Computed values

- gaseous WCl5(C2H4), name: pentachloro(ethylene)tungsten: ωB97X-D3(BJ) θ_max(Cl–W–Cl) 179 degrees
- gaseous WCl4Br⁺, singlet, cation of: bromotetrachlorotungsten: ωB97X-D3(BJ) θ_max(Cl–W–Cl) 175 degrees